First-principles data

r2SCAN+D3(BJ) run on fergusonite NbLuO4(1 1 0) surface (C2/c, #15), 9.3 Å thick film finished: ionization potential (IP) = 5.7 eV
HSE06@PBE run on ordered Si0.5Ge0.375Sn0.125 (Pmm2, #25), neutral Ge on the Sn site (GeSn), supercell of 32 atoms finished: computed maximum gap around the Fermi energy = 0.977 eV, computed occupied-unoccupied gap = 0.977 eV
GGA-PBEsol run on ZnHgMgS3(0 1 0) surface (Imm2, #44), 4.0 Å thick film finished: ionization potential (IP) = 5.9 eV
HSE run on MgCd2Zn3S6 (P31m), (10-10) surface, 11.7 Å film finished: computed smallest direct gap = 3.364 eV
BEEF-vdW run on RhSrO6I(11-20) surface (P312, #149), 10.4 Å thick film finished: CBM depth below vacuum = 5.0 eV
PBEsol+DMFT run on KCrSeTe (R3m) finished: maximum long-time d-shell magnetic moment in the paramagnetic phase = 3.382 μB, max. d-shell μ_inst = 3.571 μB
GGA-PBEsol run on Au3Pd4(0 1 0) surface (Immm, #71), 7.9 Å thick film finished: surface energy γ = 1.7 J m⁻²
r²SCAN run on ordered Ge0.5Si2.5C(11-20) surface (P3m1, #156), 6.7 Å thick film finished: surface energy γ = 0.7 J m⁻²